According to PET-OMat-S (machine-learned potential), a Li dopant on a Ga site (LiGa) in Ta5Ga2C3 (R-3m, No. 166) (1 in 8) has a substitution energy of 1.2 eV.
According to PBEsol, a Cu dopant on a Zn site (CuZn) (site 5 of 6) in ordered Cd0.25Zn0.75S0.625Te0.375 (P3m1, No. 156) (1 in 18) has a substitution energy of 0.7 eV.
At the r2SCAN level, Au substituting for Ag in TiMo5IrAg (Pmm2) (1 in 4) shows a substitution energy of -1.0 eV.
According to r²SCAN+rVV10, a Pt dopant on an In site (PtIn) in In2S3 (R-3c, No. 167) (1 in 12) has a substitution energy of 2.0 eV.
At the r2SCAN level, a Ge dopant on a Si site (GeSi) (8-fold site) in Nb5Si4 (P6_3/mcm, No. 193) (1 in 16) shows a substitution energy of 0.6 eV.
According to r2SCAN, an Y dopant on a Nb site (YNb) in NbS (P3m1, No. 156) (1 in 18) has a substitution energy of -1.5 eV.
At the r2SCAN level, a Te dopant on a P site (TeP) in Ca5SbP2 (Fmmm, No. 69) (1 in 8) shows a substitution energy of 0.0 eV.
At the vdW-DF3-opt1 level, a Te dopant on an As site (TeAs) in ordered ZnSiP1.5As0.5 (C2, No. 5) (1 in 4) shows a substitution energy of 1.3 eV.
According to r2SCAN, a Nb dopant on a Zr site (NbZr) (13-fold site) in Zr3AgZn2 (P4/mmm, No. 123) (1 in 12) (remark: doubtful: it includes the strain energy of another functional's geometry) has a substitution energy of 0.8 eV.
According to r²SCAN+rVV10, a S dopant on a N site (SN) (site 2 of 4) in ordered Y3Sc0.5Ga0.5N4 (R-3m, No. 166) (1 in 24) has a substitution energy of 0.2 eV.
According to SG4, Si substituting for In in PtIn2 (Fm-3m) (1 in 16) has a substitution energy of 0.2 eV.
At the r²SCAN+SOC level, a Re dopant on a W site (ReW) in δ-WN (1 in 18) (remark: doubtful: it includes the strain energy of another functional's geometry) shows a substitution energy of 0.7 eV.
According to r2SCAN, Cu substituting for Pd (site 1 of 4) in Pd9Al2Bi (P4/mmm) (1 in 36) has a substitution energy of 0.6 eV.
At the SevenNet-l3i5 (machine-learned potential) level, an In dopant on a Ti site (InTi) in Ti2Pd3 (C2/m, No. 12) (1 in 12) shows a substitution energy of 0.2 eV.
According to HSE06, an Ag dopant on a Rh site (AgRh) in NbRh (P4/mmm, No. 123) (1 in 16) (remark: doubtful) has a substitution energy of 1.7 eV.
According to r2SCAN, a Zn dopant on a Cu site (ZnCu) (11-fold site) in BaCu8P4 (P-1, No. 2) (1 in 16) has a substitution energy of 0.1 eV.